gaseous WF5(OtBu)⁺, doublet, cation of: (tert-butoxo)pentafluorotungsten / ωB97X-D3(BJ) (remark: the ion is at best metastable) / W partial atomic charge (Hirshfeld) 1.03 e / minimum Hirshfeld atomic charge q(F) -0.16 e / most positive Hirshfeld charge on a single F atom -0.10 e / OtBu Hirshfeld charge 0.62 e / W Hirshfeld spin population 0.01 / min. Hirshfeld spin on one F atom 0.00
missing O atom near the interface of amorphous SiO2 with amorphous InGaZnO4, 2.2 Å into the amorphous InGaZnO4 from interface 2, total charge +2, reaction: H in the O vacancy + H on a nearby anion → the vacancy + H2 / HISS (remark: one path at one site in one model; the reactants have a lower arrangement; not checked against measurements) / E_a,fwd 1.23 eV / ΔE_rxn 1.08 eV
one Ag atom filling a single Mo vacancy 2.4 Å beneath the Si-terminated (110) facet of Mo3Si / BEEF-vdW on rescaled rev-vdW-DF2 geometries (remark: the same calculation in rev-vdW-DF2 missed its lab check on pure metals) / energy to replace one molybdenum atom with silver using the elemental solids as reservoirs 2.63 eV / seg. energy (ref. like site at depth 4.1 Å, negative favors this site) -0.28 eV
the gas-phase dissociation RuBr2(CO)2 → RuBr(CO)2 + Br / CCSD(T)//ωB97X-D3(BJ) (remark: not checked against measurements) / ΔE_diss(0 K) 2.45 eV